tetragonal InCl(101) (I4̄2m, no. 121) by r2SCAN+rVV10 -> specific surface energy 0.21 J m⁻²
orthorhombic CoTe2 (Pnnm) by DFT (r2SCAN) -> maximum local magnetic moment 1.17 Bohr magnetons, μ_0M_s 0.17 T, spin polarization ratio at the Fermi energy (absolute value) 100 %, magnetic energy difference ΔE = E_other − E_FM (lowest-energy other order) 86 meV per magnetic atom
hexagonal SrO (P6₃/mmc, no. 194) by DFT (r2SCAN) -> crystal density 5.09 g/cm3, energy above the convex hull of competing phases 91 meV/atom, cohesive energy of the solid 5.20 eV/atom; vs experiment: SrO (Fm-3m): cohesive energy = 239.8 kcal/mol, or 5.199 eV per atom (atomization energy per formula unit); SrO (cubic, Fm-3m): density = 5.05 g/cm³
monoclinic Li₄Sr₂CaSi₂N₆(201̄) (Cm, no. 8) by DFT (r2SCAN) (remark: may be polar) -> specific surface energy 0.83 J m⁻²